Computed values

r2SCAN predicts that the point defect Na_Sr in ordered Sr0.125Ca0.875 (Fm-3m, no. 225) (1 in 4) has a density of states within about 0.4 eV of the Fermi level of 1.082 states/eV per atom.
r2SCAN gives the (0 1 0) face of intermetallic Zr2CoGa (P21/m, no. 11) (11.3 Å film) a surface energy of 1.89 J/m2.
r2SCAN gives the tantalum iridium silicide TaIrSi (Pnma, no. 62) a formation energy of -0.88 eV/atom.
PBEsol gives Ni3GaB (R-3m) a density of states within about 0.4 eV of the Fermi level of 0.550 states/eV per atom.
r²SCAN+rVV10 predicts that Ca2Sc2AlZn7 (Pm) (far pair) (remark: doubtful) has an interaction energy of the pair (negative for attraction) of -0.015 eV.
PBEsol gives the cesium rubidium nickel chloride CsRbNiCl5 (Imm2, no. 44) a bulk modulus of 13 GPa.
HSE06 gives the (11-20) face of intermetallic GdCd2 (P6/mmm, no. 191) (9.8 Å film) a work function of 3.89 eV.
PET-MAD-S 1.6 (machine-learned potential) gives the hafnium titanium phosphide Hf3TiP5 (Cm, no. 8) a volume of 18.6 Å³/atom.
PBEsol gives Nb3W2Mo2 (R-3m) a volume of 16.2 Å³/atom.
optB88-vdW gives the (1 1 0) face of niobium oxide NbO (Pm-3m, no. 221) (3.9 Å film) a work function of 3.42 eV.
r2SCAN predicts that the potassium silver hafnium sulfide KAgHfS3 (Cmcm, no. 63) (remark: doubtful) has an electron effective mass of 0.73 m_e.
HSE06 gives the point defect Bi_Sn in intermetallic Ta3Sn (P4/mmm, no. 123) (1 in 8) a substitution energy of 1.23 eV.
optB88-vdW predicts that the (1 0 0) face of intermetallic Ti2Nb3Ru5 (C2/m, no. 12) (19.4 Å film) (remark: doubtful: it includes the strain energy of another functional's geometry) has a surface energy of 2.57 J/m2.
HSE12 gives the (1 1 0) face of intermetallic YScAgCu (F-43m, no. 216) (7.2 Å film) (remark: doubtful: it includes the strain energy of another functional's geometry) a surface energy of 1.20 J/m2.
LDA predicts that the (1 1 1) face of AuCu3-type Pd3Y (4.7 Å film) has a work function of 4.37 eV.
r2SCAN gives HfIrSb (P-42m) a volume of 21.4 Å³/atom.
PBEsol gives the point defect Fe_Ni in tetragonal spinel Cr2NiO4 (1 in 4) a density of states within about 0.4 eV of the Fermi level of 0.957 states/eV per atom, a spin polarisation near the Fermi level of 5.26 %, a net spin moment of the cell of 30.08 μB and a largest spin moment on one atom of 3.451 μB.
HSE06 gives the point defect Mo_Ta in tantalum silicide TaSi2 (P3212, no. 153) (1 in 9) a density of states within about 0.4 eV of the Fermi level of 0.230 states/eV per atom.
PBEsol gives the (0 1 0) face of cesium sodium fluoride CsNa2F3 (Immm, no. 71) (9.1 Å film) an ionization potential of 6.11 eV.
HSE06 predicts that a (100) surface slab of barium gold arsenide BaAu4As2 (about 12 Å thick (on the ordered crystal's own axes)) has a work function of 3.51 eV.
HSE06 gives intermetallic Sc2HfIn3 (P4/mmm, no. 123) a density of states within about 0.4 eV of the Fermi level of 0.614 states/eV per atom.
r2SCAN predicts that a neutral Al-on-Ag antisite (next to 8 Ag and 4 Al) in AgAl (C2/m) (24-atom cell, Ag-rich) has a formation energy of 0.41 eV.
PBEsol+SOC predicts that Nb substituting for Zn in rock-salt ZnO (Fm-3m) (1 in 16) (remark: doubtful: the moment doesn't fit the electron count, so bands are partly filled on this k-mesh) has a net spin moment of the cell of 2.034 μB, a largest spin moment on one atom of 1.462 μB and a largest orbital moment on one atom, in size of 0.405 μB.
OFR2 gives the point defect V_Pd⁰ in calcium palladium hydride Ca2PdH4 (I4/mmm, no. 139) (35-atom cell, from the pure elements) (remark: doubtful: it includes the strain energy of another functional's geometry) a formation energy of 1.64 eV.
PBEsol predicts that the (1 1 0) face of intermetallic WPd3Cu2 (P4/mmm, no. 123) (7.8 Å film) has a surface energy of 2.21 J/m2.
HSE06 predicts that Mo3PtSe4Te4 (R3m, no. 160) has a calculated band gap of 0.00 eV.
PBEsol+DMFT gives intermetallic CoNi2Pt2 (C2, no. 5) a largest lasting moment of a d shell in the paramagnet of 1.410 μB, a largest instantaneous moment of a d shell of 1.847 μB and a mass enhancement of the quasiparticles of 2.498.
HSE06 predicts that the point defect Ag_Cd (site 3 of 5) in Cd5S5TeZn (P3m1, no. 156) (1 in 20) (remark: doubtful) has a net spin moment of the cell of 0.000 μB and a largest spin moment on one atom of 0.000 μB.
PET-MAD-S 1.6 (machine-learned potential) gives intermetallic Ru7Ir5 (P3m1, no. 156) a shear modulus (Hill average) of 147.9 GPa, a Young's modulus (Hill average) of 374.1 GPa, an elastic constant C11 of 487.6 GPa, an elastic constant C12 of 151.2 GPa, an elastic constant C13 of 144.7 GPa and an elastic constant C33 of 530.2 GPa.
LDA gives V substituting for Ti in TiCu2Al (Fm-3m) (25% V) (remark: doubtful) a net spin moment of the cell of 0.631 μB.
optPBE-vdW predicts that the point defect Zn_Ta in barium strontium tantalum oxide Ba3SrTa2O9 (P-3m1, no. 164) (1 in 4) has a calculated widest gap near the Fermi level of 3.091 eV and a calculated gap between filled and empty levels of 0.000 eV.
HSE06 gives Sb substituting for Pb (site 2 of 4) in Pb8STe7 (P-1) (1 in 16) a substitution energy of 1.55 eV.